According to r2SCAN meta-GGA, YIr3Si7 [R-3c] has an electronic density of states N(E_F) with SO coupling of 0.013 per eV per atom and an E_coh with spin-orbit coupling of 5.82 eV/atom. At the r2SCAN+rVV10 level, RbAgPuTe2S [P2_1/m] shows an electronic density of states N(E_F) with SO coupling of 0.59 per eV per atom.